DFT results

Nb + Pt system (two neutral atoms in free space), spin treatment: unrestricted, state: lowest found | scalar-relativistic r2SCAN | net number of unpaired electrons at 0.8 Å: 3 | net number of unpaired electrons at 0.9 Å: 3 | net number of unpaired electrons at 1 Å: 3 | net number of unpaired electrons at 1.1 Å: 3 | net number of unpaired electrons at 1.2 Å: 3 | net number of unpaired electrons at 1.3 Å: 3
Ru + I system (two neutral atoms in free space), spin treatment: unrestricted, state: lowest found | scalar-relativistic MP2 (remark: unlike r2SCAN's) | net number of unpaired electrons at 0.45 Å: 1 | net number of unpaired electrons at 0.5 Å: 3 | net number of unpaired electrons at 1.2 Å: 3 | net number of unpaired electrons at 1.6 Å: 1